Within HSE, a Cl-for-C substitution neighboring a vanadium-for-Si substitution in 4H-silicon carbide is found to have a (-1/0) thermodynamic transition level above the valence band edge of 2.80 eV and a (-1/0) thermodynamic transition level below the conduction band edge of 0.34 eV.
Interstitial H in BeCdGe2P4 (I-4) was studied in r²SCAN with HSE06 band edges, where its (-1/+1) thermodynamic transition level above the valence band edge equals 1.13 eV and its (-1/+1) thermodynamic transition level below the conduction band edge equals 0.59 eV.
Within HSE, a F-for-O substitution (F_O) in Ba₂CaC₆O₆N₆ (R3̄, No. 148) (remark: further charges may be stable) is found to have a (-1/+1) thermodynamic transition level above the valence band edge of 3.77 eV and a (-1/+1) thermodynamic transition level below the conduction band edge of 2.26 eV.
Ga on Si's site next to interstitial Cu in α-quartz SiO2 (P3221) was studied in r²SCAN (remark: the host may rearrange around Ga_Si–Cu_i(-2)), where its (-2/0) thermodynamic transition level above the valence band edge equals 5.74 eV.
A Se-for-As substitution (Se_As) in SrCa₈As₆ (R3̄, No. 148) was studied in HSE (remark: further charges may be stable), where its (0/+1) thermodynamic transition level above the valence band edge equals 1.99 eV and its (0/+1) thermodynamic transition level below the conduction band edge equals 0.06 eV.
Within r²SCAN+rVV10 with HSE06 band edges, Br on O's site in PrOBr (P4/nmm) (remark: further charges may be stable; 4f levels left out) is found to have a (0/+1) thermodynamic transition level above the valence band edge of 4.80 eV and a (0/+1) thermodynamic transition level below the conduction band edge of 0.73 eV.
Within DD-RSH-CAM, a N-for-Si substitution (N_Si) in dibarium silicide (Pnma, No. 62) (remark: further charges may be stable) is found to have a (0/+1) thermodynamic transition level above the valence band edge of 0.18 eV and a (0/+1) thermodynamic transition level below the conduction band edge of 0.00 eV.
Within HSE, an Y-for-Ca substitution (Y_Ca) in orthorhombic dicalcium silicide (crystallographic site 4c, frac. coords. [0.15, 0.25, 0.58]) (remark: further charges may be stable) is found to have a (0/+1) thermodynamic transition level above the valence band edge of 0.71 eV and a (0/+1) thermodynamic transition level below the conduction band edge of 0.00 eV.
Within DD-RSH-CAM, a La-for-Mg substitution (La_Mg) in ordered Mg₀.₁₂₅Zn₀.₈₇₅Se (F4̄3m, No. 216) is found to have a (0/+1) thermodynamic transition level above the valence band edge of 3.14 eV and a (0/+1) thermodynamic transition level below the conduction band edge of 0.02 eV.
Within PBE0, interstitial F next to interstitial H in monoclinic HfO2 (P21/c) (remark: F_i–H_i can rearrange into a lower defect) is found to have a (0/+1) thermodynamic transition level above the valence band edge of 1.32 eV and a (-2/0) thermodynamic transition level above the valence band edge of 4.83 eV.
Within r²SCAN with HSE06 band edges, a vacancy on the Ag sublattice (V_Ag) in Ag₂Cd₃P₁₀ (R3m, No. 160) (Wyckoff site 3a, x = 0, y = 0, z = 0) (remark: further charges may be stable) is found to have a (-1/+1) thermodynamic transition level above the valence band edge of 0.36 eV and a (-1/+1) thermodynamic transition level below the conduction band edge of 1.16 eV.
Within HSE, In on Cd's site in brannerite-type CdV2O6 (C2/m) (remark: further charges may be stable) is found to have a (0/+1) thermodynamic transition level above the valence band edge of 2.53 eV and a (0/+1) thermodynamic transition level below the conduction band edge of 1.16 eV.
Within r²SCAN+rVV10 with HSE06 band edges, interstitial H (Hᵢ) in CuAsO₄ (C2/m, No. 12) is found to have a (0/+1) thermodynamic transition level above the valence band edge of 1.50 eV and a (0/+1) thermodynamic transition level below the conduction band edge of 0.65 eV.
N on Se's site in Ag2CdSiSe3S (Cm) (site 4b at 0.12 0.22 0.72) was studied in r²SCAN+rVV10 with HSE06 band edges, where its (-1/0) thermodynamic transition level above the valence band edge equals 0.14 eV and its (-1/0) thermodynamic transition level below the conduction band edge equals 1.37 eV.
Within HSE, interstitial Sc (Scᵢ) in Sc₂GeTe₄ (C2/m, No. 12) is found to have a (+2/+3) thermodynamic transition level above the valence band edge of 0.63 eV and a (+2/+3) thermodynamic transition level below the conduction band edge of 0.17 eV.
Within HSE, a N-for-S substitution (N_S) in cooperite (platinum(II) sulfide) is found to have a (-1/0) thermodynamic transition level above the valence band edge of 0.41 eV and a (-1/0) thermodynamic transition level below the conduction band edge of 1.25 eV.
A N-for-Se substitution (N_Se) in zinc selenide was studied in r²SCAN with HSE06 band edges, where its (-1/0) thermodynamic transition level above the valence band edge equals 0.11 eV and its (-1/0) thermodynamic transition level below the conduction band edge equals 2.31 eV. As measured, ZnSe (F-43m) has a defect level above the valence band of 111 meV (for N, shallow acceptor) and a defect level above the valence band of 110 meV, or 0.11 eV (for N, acceptor).
An O-on-Cl antisite defect (O_Cl) in Pb₂NbO₂(SeO₃)₂Cl (P2₁, No. 4) was studied in r²SCAN with HSE06 band edges (remark: further charges may be stable), where its (-1/0) thermodynamic transition level above the valence band edge equals 1.43 eV and its (-1/0) thermodynamic transition level below the conduction band edge equals 2.17 eV.
Within r²SCAN with HSE06 band edges, a Co-for-Sc substitution (Co_Sc) in calcium scandate (Fd3̄m, No. 227) (remark: further charges may be stable) is found to have a (-2/-1) thermodynamic transition level above the valence band edge of 4.79 eV and a (-2/-1) thermodynamic transition level below the conduction band edge of 0.78 eV.
Within HSE, a C-for-N substitution (C_N) in Sr₃BN₃ (P4/mmm, No. 123) (Wyckoff site 2g, x = 0, y = 0, z = 0.34) is found to have a (-1/0) thermodynamic transition level above the valence band edge of 0.03 eV and a (-1/0) thermodynamic transition level below the conduction band edge of 1.30 eV.
Interstitial H (Hᵢ) in silver metagermanate (P2₁2₁2₁, No. 19) was studied in DD-RSH-CAM, where its (0/+1) thermodynamic transition level above the valence band edge equals 2.02 eV and its (0/+1) thermodynamic transition level below the conduction band edge equals 0.09 eV.
Within r²SCAN with HSE06 band edges, a vacancy on the B sublattice (V_B) in NaBS₂O₈ (P2/c, No. 13) (remark: further charges may be stable) is found to have a (0/+1) thermodynamic transition level above the valence band edge of 1.13 eV, a (0/+1) thermodynamic transition level below the conduction band edge of 7.12 eV, a (-3/-2) thermodynamic transition level above the valence band edge of 4.99 eV and a (-3/-2) thermodynamic transition level below the conduction band edge of 3.26 eV.
Within r²SCAN+rVV10 with HSE06 band edges, a vacancy on the C sublattice (V_C) in C₇H₇NO₆Sr (P1̄, No. 2) (2i Wyckoff site with reduced coordinates (0.18, 0.68, 0.91)) is found to have a (0/+1) thermodynamic transition level above the valence band edge of 1.55 eV and a (0/+1) thermodynamic transition level below the conduction band edge of 3.21 eV.
Within r²SCAN+rVV10 with HSE06 band edges, interstitial S in 2H-SnS2 (P-3m1) is found to have a (0/+1) thermodynamic transition level above the valence band edge of 0.95 eV and a (0/+1) thermodynamic transition level below the conduction band edge of 1.37 eV.